DFT results

According to PBEsol, the (110) Heusler HoCu₂In surface (4.6 Å film) (remark: doubtful) has a density of states within about 0.2 eV of the Fermi level of 1.513 states/eV per atom and a spin polarisation near the Fermi level of -68.94 %.

At the HSE06 level, the (100) monoclinic CdSnZn$_{2}$Te$_{4}$ surface (space group C2/m) (6.8-Å-thick slab) shows a density of states within about 0.2 eV of the Fermi level of 0.100 states/eV per atom.

According to PBEsol, the (110) tetragonal Y$_{5}$Te surface (space group P4/mmm) (13.4-Å-thick slab) has a density of states within about 0.2 eV of the Fermi level of 1.403 states/eV per atom.

At the HSE06 level, the (11-20) rhombohedral Pt$_{2}$NiGe$_{4}$ surface (space group R-3m) (7.8-Å-thick slab) shows a density of states within about 0.2 eV of the Fermi level of 0.338 states/eV per atom.

At the PBEsol level, the (100) tetragonal AuSn$_{5}$Sb$_{4}$ surface (space group I4/mmm) (4.2-Å-thick slab) (remark: doubtful) shows a density of states within about 0.2 eV of the Fermi level of 0.571 states/eV per atom.

According to HSE06, ScZrRuFe (space group F-43m) has a density of states within about 0.2 eV of the Fermi level of 0.374 states/eV per atom and a mean Fermi velocity of 7.380 10⁵ m/s.

At the rVV10 level, an isolated sheet of orthorhombic ordered Ge$_{0.4}$Si$_{0.6}$C (space group Imm2) (2L) shows a density of states within about 0.2 eV of the Fermi level of 0.140 states/eV per atom.

According to rev-vdW-DF2, tetragonal Sc$_{5}$Co$_{4}$Ga (space group P4/mmm) has a density of states within about 0.2 eV of the Fermi level of 0.531 states/eV per atom and a largest spin moment on one atom of 0.369 μB.

According to LDA, the (100) surface of Sr2SnSb2 (space group P4/mbm) (16.4 Å film) (remark: doubtful) has a density of states within about 0.2 eV of the Fermi level of 0.311 states/eV per atom.

At the r²SCAN+rVV10 level, the (100) tetragonal TiNiGe$_{2}$ surface (space group P4/nmm) (11.0-Å-thick slab) shows a density of states within about 0.2 eV of the Fermi level of 0.693 states/eV per atom.

According to r2SCAN, IrCo2Pt (space group P4/nmm) has a density of states within about 0.2 eV of the Fermi level of 0.921 states/eV per atom, a spin polarisation near the Fermi level of -33.63 % and a largest spin moment on one atom of 2.015 μB.

According to PBEsol, the (001) monoclinic Ta$_{10}$W surface (space group C2/m) (12.3-Å-thick slab) has a density of states within about 0.2 eV of the Fermi level of 1.244 states/eV per atom.

At the PBEsol level, the (001) monoclinic Au$_{5}$Zn$_{2}$Al$_{2}$ surface (space group C2/m) (10.4-Å-thick slab) shows a density of states within about 0.2 eV of the Fermi level of 0.255 states/eV per atom.

At the optB88-vdW level, the (10-10) hexagonal Ca$_{2}$Pd$_{6}$Sb$_{3}$ surface (space group P-62m) (19.7-Å-thick slab) (remark: doubtful) shows a density of states within about 0.2 eV of the Fermi level of 0.388 states/eV per atom.

According to PBEsol, the (110) surface of TaCoAl2 (space group P4/mmm) (12.0 Å film) has a density of states within about 0.2 eV of the Fermi level of 0.491 states/eV per atom, a spin polarisation near the Fermi level of -11.30 % and a largest spin moment on one atom of 0.560 μB.

According to HSEsol, a (0001) film of Pt3Au2 (about 12 Å thick ({111} on the underlying cubic axes)) has a density of states within about 0.2 eV of the Fermi level of 0.395 states/eV per atom.

At the LDA level, TiW3 (space group Fm-3m) shows a density of states within about 0.2 eV of the Fermi level of 0.791 states/eV per atom and a mean Fermi velocity of 5.807 10⁵ m/s.

According to PBEsol, the (010) orthorhombic RuCo$_{2}$Ni$_{2}$Al$_{5}$ surface (space group Amm2) (6.0-Å-thick slab) has a density of states within about 0.2 eV of the Fermi level of 0.740 states/eV per atom and a largest spin moment on one atom of 0.000 μB.

At the LDA level, the (100) orthorhombic Au$_{2}$Ag surface (space group Pnma) (5.8-Å-thick slab) shows a density of states within about 0.2 eV of the Fermi level of 0.311 states/eV per atom.

At the rVV10 level, a sheet of AgSb2F12 (space group P-1) (2 layers) shows a density of states within about 0.2 eV of the Fermi level of 0.358 states/eV per atom.

At the BLYP level, the (100) tetragonal ZrVSb surface (space group I4/mmm) (8.0-Å-thick slab) shows a density of states within about 0.2 eV of the Fermi level of 0.803 states/eV per atom.

According to r2SCAN, hexagonal Sc$_{3}$PtZn$_{3}$Si$_{2}$ (space group P-62m) has a density of states within about 0.2 eV of the Fermi level of 0.361 states/eV per atom.

At the r2SCAN level, Ti2CoNi2Si4 (space group P3m1) shows a density of states within about 0.2 eV of the Fermi level of 0.282 states/eV per atom.

At the PBEsol level, a thin (110)-oriented layer of Nb$_{2}$RuTe$_{4}$ (thickness t ≈ 11 Å (ordered-cell indices), S substitution at the outermost Te sites) shows a density of states within about 0.2 eV of the Fermi level of 0.627 states/eV per atom.

At the HSE06 level, HfTi3Mn2 (space group P4/mmm) shows a density of states within about 0.2 eV of the Fermi level of 0.655 states/eV per atom.

According to r2SCAN, the (110) tetragonal BaYAg$_{2}$ surface (space group P4/mmm) (5.3-Å-thick slab) has a density of states within about 0.2 eV of the Fermi level of 1.049 states/eV per atom.

At the r²SCAN+D3(BJ)-ATM level, the (100) CrB-type NbB surface (8.2-Å-thick slab) shows a density of states within about 0.2 eV of the Fermi level of 0.526 states/eV per atom.

At the PBEsol level, the (100) tetragonal Sc$_{2}$MoGa$_{5}$ surface (space group I4mm) (12.3-Å-thick slab) shows a density of states within about 0.2 eV of the Fermi level of 0.587 states/eV per atom.

At the LDA level, the (110) cubic TiRu$_{2}$Ge surface (space group Fm-3m) (10.6-Å-thick slab) shows a density of states within about 0.2 eV of the Fermi level of 0.501 states/eV per atom.

At the TASK level, the (110) cubic TiTcCoSn surface (space group F-43m) (8.7-Å-thick slab) shows a density of states within about 0.2 eV of the Fermi level of 0.574 states/eV per atom.

According to r2SCAN, the (110) orthorhombic CaScHf$_{2}$N$_{4}$ surface (space group Imma) (11.4-Å-thick slab) has a density of states within about 0.2 eV of the Fermi level of 0.118 states/eV per atom.

According to r2SCAN, the (100) surface of TiCoAl (space group I4mm) (4.2 Å film) has a density of states within about 0.2 eV of the Fermi level of 0.582 states/eV per atom, a spin polarisation near the Fermi level of -3.02 % and a largest spin moment on one atom of 1.488 μB.